crystal & space group & theory & wavelength (dip in reflectance) [nm] & reflectance (dip in reflectance) [%] \\
\hline
Sc6PdAu5 & Cmmm & DFT (r2SCAN) & 500 & 23 \\
Pt6CuGa & Fm-3m & DFT (r2SCAN) & 650 & 60 \\
CaMgZn17 & R3m & DFT (r2SCAN) & 720 & 72 \\
BaRh2 & Fd-3m & DFT (r2SCAN) & 430 & 39 \\
ZnAl3 & Cmmm & DFT (r2SCAN) & 700 & 80 \\
ZrPd6Zn & P4/mmm & DFT (r2SCAN) & 460 & 56 \\
LaY2Ni3In3 & Amm2 & DFT (r2SCAN) & 460 & 49 \\
MgRuIn & Cmcm & DFT (r2SCAN) & 390 & 39 \\